First-principles data

Compound  System  Method  Remark  Result
cubic rocksalt (B1) Zn₀.₆₇Mg₀.₃₃O doped with silicon on 2.08% of the cation sites, charge-balanced by vacancies on 2.08% of the cation sites  0 GPa, Zn₃₀Mg₁₆SiO₄₈ quasirandom supercell, single configuration  PBEsol  not checked against measurements  a-axis length 4.240 angstrom
baddeleyite-type HfO₂  complex formed by substitutional Ti on the Hf site and substitutional S on the O site (TiHf–SO), charge +1, spin 1/2, on the O site with 3 Hf at a mean 2.08 Å, about C1 symmetry, nucleus: Hf with 6 O at 2.07 to 2.19 Å and 1 S at 2.49 Å, 2.49 Å from the atom with the most spin  PBEsol on HSE06 geometries  this charge is never the stable one  N↑ − N↓ in the atom's Voronoi cell 0.003 electrons